Simulation summary

We ran r²SCAN on the silicon–germanium complex (Si_Y–Ge_Y) in cubic O3Y2 [Ia-3, cubic] (charge -2, C1 symmetry, local vibrational mode: the 3rd highest of 3, mainly a stretch of O-Si) and found that its squared amplitude of the normalised mass-weighted eigenvector on one O atom at a distance of 1.70 Å from the defect Si is 0.46, its proportion of the vibrational mode's kinetic energy localised on the silicon of the defect is 0.20, its squared amplitude of the normalised mass-weighted eigenvector on one O atom at a distance of 1.65 Å from the defect Si is 0.11 and its squared amplitude of the normalised mass-weighted eigenvector on one O atom at a distance of 1.69 Å from the defect Si is 0.10. When the hydrogen–nitrogen complex (H_i–N_P) in zinc-blende InP [F-43m, cubic] (charge +1, C3v symmetry, local vibrational mode: the 4th highest of 4) is calculated with r²SCAN (remark: may lie within the host's longitudinal optical band), the proportion of the vibrational mode's kinetic energy localised on the nitrogen of the defect is 0.52, the fraction of the mode's kinetic energy on a nearby P atom (largest contribution among 3 such atoms) is 0.11, the fractional contribution of a nearby phosphorus atom to the kinetic energy of the mode (2nd highest of 3 such contributions) is 0.10, the modal KE fraction (nearby P, 3rd highest value of 3) is 0.10, the proportion of the vibrational mode's kinetic energy localised on the hydrogen of the defect is 0.04 and the angular deviation from ⟨111⟩ of the motion of the nitrogen atom in the defect is 3 °.